Calculated properties

non-crystalline SiO$_{2}$ with 4.1 surface OH groups per square nanometer, (2,4-dimethylpentadienyl)(ethylcyclopentadienyl)ruthenium adsorbed on a full inhibitor layer of acetic acid (bound by AcOH + OH* → C2H3O2* + H2O; 3.4 per nm²), 1.45 nm² supercell
functional: r2SCAN+rVV10
remark: crowded by its periodic images; one patch of a glass that a learned potential made; the slab has a lower form
closest approach of the molecule's H to any inhibitor O atom: 2.45 Å
precursor Ru height above the top non-hydrogen atom of the undisturbed layer: 0.9 Å
adsorbate net charge from Bader analysis: 0.01 e

clean Ru(0001), (cyclopentadienyl)tris(dimethylamido)hafnium adsorbed on a full inhibitor layer of methanesulfonic acid (bound by MeSO3H → CH3SO3* + ½ H2; 5.7 per nm²), 1.57 nm² supercell
functional: r2SCAN+rVV10
closest approach of the molecule's H to any inhibitor O atom: 2.36 Å
precursor Hf height above the top non-hydrogen atom of the undisturbed layer: 3.8 Å
adsorbate net charge from Bader analysis: 0.01 e

a-Si$_{3}$N$_{4}$ with 4.3 NH$_{2}$/nm² and 4.3 NH/nm², bis(cyclopentadienyl)dimethylhafnium adsorbed on a full inhibitor layer of acetylacetone (enol) (bound by Hacac + NH2* → C5H7O2* + NH3; 3.4 per nm²), 1.16 nm² supercell
functional: r2SCAN+rVV10
remark: one patch of a glass that a learned potential made; the slab has a lower form
closest approach of the molecule's H to any inhibitor O atom: 2.42 Å
precursor Hf height above the top non-hydrogen atom of the undisturbed layer: 2.8 Å
adsorbate net charge from Bader analysis: 0.00 e

amorphous HfO2 with 6.7 OH per nm², bis(ethylcyclopentadienyl)ruthenium adsorbed on a full inhibitor layer of acetic acid (bound by AcOH + OH* → C2H3O2* + H2O; 6.7 per nm²), 1.19 nm² cell
functional: r2SCAN+rVV10
remark: one patch of a glass that a learned potential made
closest approach of the molecule's H to any inhibitor O atom: 2.37 Å
precursor Ru height above the top non-hydrogen atom of the undisturbed layer: 1.7 Å
adsorbate net charge from Bader analysis: 0.02 e

clean Mo(110), tetrakis(dimethylamido)hafnium adsorbed on a full inhibitor layer of acetic acid (bound by AcOH → C2H3O* + O* + ½ H2; 3.9 per nm²), 1.54 nm² supercell
functional: r2SCAN+rVV10
closest approach of the molecule's H to any inhibitor O atom: 2.42 Å
precursor Hf height above the top non-hydrogen atom of the undisturbed layer: 2.8 Å
adsorbate net charge from Bader analysis: 0.03 e